Calculated properties

At the HISS level, Ta<sub>2</sub>PdRu<sub>5</sub>Si<sub>4</sub> [I4/mmm] (remark: doubtful) shows a mixing enthalpy with respect to P4/mmm TaRu<sub>3</sub>Si<sub>2</sub> and P4/mmm TaPd<sub>3</sub>Si<sub>2</sub> of -3.421 meV per atom.